| crystal | symmetry | case | functional | remark | surface energy σ [J/m^2] |
|---|---|---|---|---|---|
| RbCl₃ | P-1 | (100) face, 22.0-Å-thick slab | r2SCAN | doubtful: the cell may not be fully relaxed | 0.1 |
| PtIn₅ | I4/mcm | (110) face, 3.5-Å-thick slab | HISS | doubtful: it includes the strain energy of another functional's geometry | 0.7 |
| BaBiS2F | P4/nmm | (100) surface, 10.5 Å film | r2SCAN | - | 0.6 |
| Ge₂Si₅C | Cm | (010) face, 9.2-Å-thick slab | PBEsol | - | 1.0 |